Computed values

compound & space group & theory & calculated energy band gap [eV] \\
\hline
C21H34O4SSi & P1 & HSE06 hybrid DFT & 4.94 \\
V$_{2}$GaGe$_{2}$ & Cmce & r2SCAN meta-GGA & 0.00 \\
BOF & Cm & HSE06 hybrid DFT & 9.00 \\
FrKH$_{2}$ & R$\bar{3}$m & HSE06 hybrid DFT & 3.06 \\